Simulation summary

NiCu3S5 [#63] was studied in r²SCAN+rVV10, where its magnetic moment per atom equals 0.00 Bohr magnetons per atom.

Within r²SCAN+U, LaMnRhO4 [P3] is found to have a mass density of 7.03 g/cc and a ΔE vs. competing phases of 120 meV/atom.

Within rev-vdW-DF2, InAlS2 [I-4m2] is found to have a formation energy of -0.83 eV/atom.

BiInBa [#156] was studied in r²SCAN+rVV10, where its volume equals 37.1 Å³ per atom.

The (211) surface plane of FeNb2 [#139] was studied in r2SCAN, where its surface energy equals 2.69 J m-2.

Pd3Ge2O5 [#65] was studied in r2SCAN, where its volume equals 12.4 Å³ per atom.

Within r2SCAN, cubic RuSrO3 [#221] is found to have a mass density of 6.43 g/cc, a ΔE vs. competing phases of 26 meV/atom, a cohesive energy (E_coh) of 5.35 eV/atom and a density of states at the Fermi level of 0.23 per eV per atom. Experimentally, RuSrO3 (orthorhombic perovskite, Pnma) has a density of 6518 kg/m³, or 6.518 g/cm³.

MoGe3P5 [#129] was studied in r²SCAN+rVV10, where its magnetic moment per atom equals 0.00 Bohr magnetons per atom.